Simulation summary

1. YPd₅P₂ in Immm, orthorhombic: r²SCAN CIELAB lightness 74, redness (a*) 3, b* coordinate in CIELAB colour space 8, chroma C* 8
2. Ce₂Ni₇P₄ in Pmn2₁, orthorhombic: r²SCAN Re(ε) at 633 nm 0.08, imaginary part of the dielectric constant at a wavelength of 633 nm 18
3. BaPdPtIn₅ in Imm2, orthorhombic: r²SCAN Re(ε) at 633 nm -11, imaginary part of the dielectric constant at a wavelength of 633 nm 19
4. Na₃TaSeS₃ in R3m, rhombohedral: r2SCAN+rVV10 zz component of the Na electric-field-gradient tensor in its principal axis system -1.09 ×10²¹ V/m², η of the EFG at Na 0.02, absolute value of eQV_zz/h at the sodium nucleus 2.74 MHz, maximum sodium nuclear quadrupole resonance (NQR) frequency 1.37 MHz, zz component of the Ta electric-field-gradient tensor in its principal axis system 3.11 ×10²¹ V/m², η of the EFG at Ta 0.00